Simulation summary

Q: What does r²SCAN+rVV10//rev-vdW-DF2 give for the reaction cyclo[C(CHC)CHCHCHCH]* → CHCHCHC(CH)CHC* on Ru(0001) precovered with 2.0 CN per nm² (1.02 nm² cell) (remark: the same calculation in rev-vdW-DF2 missed its lab check on clean surfaces' barriers)?
A: The barrier height from the adsorbed reactant to the transition state is 1.04 eV, the reverse activation barrier from the adsorbed product is 0.63 eV and the ETS(covered) − ETS(clean), both relative to the gas phase is 0.03 eV.